Calculated properties

HSE06 run on triclinic SrPuO8Se2 [P-1] finished: calculated Eg (direct) = 2.62 eV